DFT results

r2SCAN meta-GGA predicts that the (010) surface of ScRhGe (Pnma) (8.2 Å film) has an E_surf of 1.88 J/m².